Calculated properties

At the hybrid DFT (HSE06) level, LiTaTeO6 [R3] shows a net magnetic moment of 0.00 μB per atom.

At the DFT (r2SCAN) level, the (102) GaBP2 surface [I-42d] shows a surface energy of 1.15 J/m².